Calculated properties

- 4H-SiC in P63mc, Al on Si's site, in its lowest form at each charge: HSE06 (remark: not checked against measurements) lowest principal value of the force dipole tensor at defect charge q = 0 (positive when it dilates the crystal) -0.1 eV, middle principal value of the elastic dipole tensor Pij at q = 0 (positive = expands the crystal) 7.9 eV, largest principal value of the elastic dipole tensor in charge state 0 (positive for lattice expansion) 7.9 eV